Calculated properties

With PBEsol+SOC, we obtain for WCo4Al [F-43m] (remark: doubtful) a maximum local spin moment of 0.334 μ_B.
Calculations on Al2 B1 Ga2 P5 [R3m] (R3m ordered phase, 29% dissimilar pairs) with GFN1-xTB (tight binding) (remark: doubtful: it includes the strain energy of another functional's geometry) yield an energy relative to the R3m ordering with 43% unlike pairs of 7.731 meV per atom.
With optB88-vdW, we obtain for O1 Sn1 [Pmn2_1] (remark: doubtful: it relaxed to a cell whose proportions differ from the given one's by over 8%) a computed band-gap energy of 1.48 eV. Experiment gives O1 Sn1 (P4/nmm) a band gap of 0.7 eV (indirect, optical absorption).
Calculations on B6 C1 Na1 [Amm2] (ε_biax = +3% in the (001) plane, all other strains zero) with r²SCAN yield a computed min. direct gap of 1.641 eV.